Computed values

## aqueous cleavage of the Si-N bond of SiCl(OH)2-NHSiH3 (a cluster model of nitride with leftover Cl) by water, 3 additional explicit water molecules, pure water, associative mechanism
DLPNO-CCSD(T)/CBS//B3LYP-D4 plus ωB97M-V/SMD solvation results
remark: this method missed its lab check
ΔG(separated reactants → product complex) at 25 °C: -17.5 kJ/mol

## hydrolytic Si–F scission in Si(OH)2F-F by H3O⁺ under acidic aqueous conditions, extra explicit waters: 3, etchant: 1 M, mechanism: associative
DLPNO-CCSD(T)/CBS//B3LYP-D4 plus ωB97M-V/SMD solvation results
remark: this method missed its lab check; probably too high, as the hydronium must stay beside the bond
ΔG(separated reactants → product complex) at 25 °C: 69.0 kJ/mol

## reaction of NH2OH, via its O atom, with the Ta2O5 cluster model TaO(OH)2-OTaO(OH)2 that breaks the Ta–O bond in aqueous solution, pathway with the entering group first bound to the metal, at 1 M etchant with 3 more explicit waters
PBE0-D3(BJ)/SMD//B3LYP-D4 results
remark: this method missed its lab check; includes the metal's uptake of water; the metal may hold too few waters; forms with a further bridge, which can be much lower, were left out
ΔG(separated reactants → product complex) at 25 °C: -24.3 kJ/mol

## HF2⁻-mediated Si–N bond breaking in the Si(NHSiH3)2(OH)-NHSiH3 cluster model of silicon nitride in water, extra explicit waters: 3, etchant: 1 M, mechanism: associative
DLPNO-CCSD(T)/CBS//B3LYP-D4 plus ωB97M-V/SMD solvation results
remark: this method missed its lab check
ΔG(separated reactants → product complex) at 25 °C: -37.5 kJ/mol

## the aqueous cleavage of the In-O bond of In(OH)2(H2O)-OGa(OH)2(H2O) (a cluster model of an oxide of In, Ga, Zn or Sn, such as IGZO or ITO) by H3PO4, 3 further explicit waters, etchant at 1 mol/L, a path on which the metal first binds the new group
r2SCAN-D4/SMD//B3LYP-D4 results
remark: this method missed its lab check; includes the metal's uptake of water; the metal may hold too few waters; forms with a further bridge, which can be much lower, were left out
ΔG(separated reactants → product complex) at 25 °C: -68.6 kJ/mol

## Ge–Ge bond scission by OH⁻ in water for the germanium model cluster Ge(GeH3)(OH)2–GeH3, extra explicit waters: 3, etchant: 1 M, mechanism: associative
PBE0-D3(BJ)/SMD//B3LYP-D4 results
remark: this method missed its lab check
ΔG(separated reactants → product complex) at 25 °C: 10.8 kJ/mol

## the aqueous cleavage of the Si-O bond of SiF2-O in the ring SiF2O(SiH2O)4 (a cluster model of SiO2) by F⁻, 3 further explicit waters, etchant at 1 mol/L, associative path
r2SCAN-D4/SMD//B3LYP-D4 results
remark: this method missed its lab check
ΔG(separated reactants → product complex) at 25 °C: -9.5 kJ/mol

## NH2O⁻ attack on a SiF3-OSi(OH)3 cluster representing SiO2 with Si–O bond rupture in aqueous medium, extra explicit waters: 3, etchant: 1 M, mechanism: associative
ωB97M-V/C-PCM//B3LYP-D4 results
remark: this method missed its lab check
ΔG(separated reactants → product complex) at 25 °C: -89.3 kJ/mol

## aqueous-phase scission of the silicon–oxygen bond in Si(OSiH3)F2-OSiH3 (a molecular model for SiO2) by HCl, 1 M pre-complexed etchant, +3 explicit H2O, associative route
r2SCAN-D4/SMD//B3LYP-D4 results
remark: this method missed its lab check
ΔG(separated reactants → product complex) at 25 °C: 67.8 kJ/mol

## the aqueous cleavage of the Si-N bond of Si(NHSiH3)3-NH2 (a cluster model of silicon nitride) by OH⁻ with N(CH3)4⁺, 3 further explicit waters, etchant at 1 mol/L, its parts already together, associative path
LC-ωPBE-D3(BJ)/SMD//B3LYP-D4 results
remark: this method missed its lab check
ΔG(separated reactants → product complex) at 25 °C: -56.9 kJ/mol

## the aqueous cleavage of the Si-O bond of SiF3-OSi(OH)3 (a cluster model of SiO2) by water (helped by H2SO4), 3 further explicit waters, etchant at 1 mol/L, its parts already together, associative path
LC-ωPBE-D3(BJ)/SMD//B3LYP-D4 results
remark: this method missed its lab check
ΔG(separated reactants → product complex) at 25 °C: 37.6 kJ/mol

## aqueous cleavage of the Si-O bond of Si(OH)3-OAl(OH)3⁻ (a cluster model of a silicate of Al) by HF2⁻, extra explicit waters: 3, etchant: 1 M, mechanism: associative
LC-ωPBE-D3(BJ)/SMD//B3LYP-D4 results
remark: this method missed its lab check; continuum solvation is poor at so high a charge; includes the metal's uptake of water; the metal may hold too few waters; forms with a further bridge, which can be much lower, were left out
ΔG(separated reactants → product complex) at 25 °C: 26.1 kJ/mol

## the aqueous cleavage of the Si-F bond of Si(OSiH3)3-F (a cluster model of fluorinated SiO2) by water (helped by F⁻), 3 further explicit waters, etchant at 1 mol/L, associative path
LC-ωPBE-D3(BJ)/SMD//B3LYP-D4 results
remark: this method missed its lab check
ΔG(separated reactants → product complex) at 25 °C: 23.0 kJ/mol

## the aqueous cleavage of the Si-O bond of Si(OH)3-OAs(OH)2 (a cluster model of arsenic-doped oxide) by HF2⁻, 3 further explicit waters, etchant at 1 mol/L, associative path
PBE0-D3(BJ)/SMD//B3LYP-D4 results
remark: this method missed its lab check
ΔG(separated reactants → product complex) at 25 °C: -6.6 kJ/mol

## aqueous cleavage of the Hf-O bond of Hf(OH)3-OY(OH)2(H2O) (a cluster model of doped or mixed HfO2) by HF with H3O⁺, explicit solvation by 3 extra waters, 1 molar etchant in preassociated form, bond from metal to entering group formed first
r2SCAN-D4/SMD//B3LYP-D4 results
remark: this method missed its lab check; includes the metal's uptake of water; the metal may hold too few waters; forms with a further bridge, which can be much lower, were left out
ΔG(separated reactants → product complex) at 25 °C: -179.9 kJ/mol

## Si nitride Si-N bond cleavage by HF + H3O⁺ (SiF3-NHSiH3 cluster, water as solvent), 1 M pre-complexed etchant, +3 explicit H2O, associative route
LC-ωPBE-D3(BJ)/SMD//B3LYP-D4 results
remark: this method missed its lab check; a structure keeps a stray imaginary mode
ΔG(separated reactants → product complex) at 25 °C: -65.8 kJ/mol

## the aqueous cleavage of the Si-Si bond of SiH-Si across the dimer of a nine-atom cage cut from Si(100) and capped with H (a cluster model of silicon) by F⁻, 3 further explicit waters, etchant at 1 mol/L, associative path
r2SCAN-D4/SMD//B3LYP-D4 results
remark: this method missed its lab check
ΔG(separated reactants → product complex) at 25 °C: -14.9 kJ/mol

## cleavage of the Zn–O bond in the Zn(OH)(H2O)2–OSn(OH)3 cluster (a model of In, Ga, Zn or Sn oxide, e.g. IGZO or ITO) by aqueous HF2⁻, pathway with the entering group first bound to the metal, at 1 M etchant with 3 more explicit waters
r2SCAN-D4/SMD//B3LYP-D4 results
remark: this method missed its lab check; includes the metal's uptake of water; the metal may hold too few waters; forms with a further bridge, which can be much lower, were left out
ΔG(separated reactants → product complex) at 25 °C: -104.8 kJ/mol

## hydrolytic cleavage of the silicon–nitrogen bond of the SiCN model compound Si(NH2)3-NHCH3 facilitated by aqueous H3PO4, extra explicit waters: 3, etchant: 1 M, mechanism: associative
PBE0-D3(BJ)/SMD//B3LYP-D4 results
remark: this method missed its lab check
ΔG(separated reactants → product complex) at 25 °C: -146.3 kJ/mol

## OH⁻-mediated Si–Si scission of Si(GeH3)(SiH3)(OH)-SiH3 (a cluster representing SiGe) in aqueous medium, extra explicit waters: 3, etchant: 1 M, mechanism: associative
r2SCAN-D4/SMD//B3LYP-D4 results
remark: this method missed its lab check
ΔG(separated reactants → product complex) at 25 °C: -92.9 kJ/mol

## Zr-O bond scission in Zr(OH)3-OSi(OH)3 (Zr silicate cluster model) by aqueous HF in the presence of H3O⁺, explicit solvation by 3 extra waters, 1 molar etchant in preassociated form, bond from metal to entering group formed first
r2SCAN-D4/SMD//B3LYP-D4 results
remark: this method missed its lab check; includes the metal's uptake of water; the metal may hold too few waters; forms with a further bridge, which can be much lower, were left out
ΔG(separated reactants → product complex) at 25 °C: -78.3 kJ/mol

## aqueous cleavage of the Si-Si bond of SiH(OH)-SiH2 in the ring SiH(OH)(SiH2)4 (a cluster model of amorphous silicon) by F⁻, extra explicit waters: 3, etchant: 1 M, mechanism: associative
PBE0-D3(BJ)/SMD//B3LYP-D4 results
remark: this method missed its lab check
ΔG(separated reactants → product complex) at 25 °C: -46.4 kJ/mol

## aqueous-phase scission of the gallium–phosphorus bond in GaCl2(H2O)-PH2 (a molecular model for GaP) by H3PO4, pathway with the entering group first bound to the metal, at 1 M etchant with 3 more explicit waters
LC-ωPBE-D3(BJ)/SMD//B3LYP-D4 results
remark: this method missed its lab check; includes the metal's uptake of water; the metal may hold too few waters
ΔG(separated reactants → product complex) at 25 °C: -24.2 kJ/mol

## Si-Si scission by NH3(aq) (Si model cluster: Si(SiH3)(OH)2-SiH3), extra explicit waters: 3, etchant: 1 M, mechanism: associative
LC-ωPBE-D3(BJ)/SMD//B3LYP-D4 results
remark: this method missed its lab check
ΔG(separated reactants → product complex) at 25 °C: -50.8 kJ/mol